Computed values

r2SCAN predicts that Si: silicon with 3 Au added and 1 Si removed, in charge state −1, structure e5d485 has an energy from the start of 0.18 eV.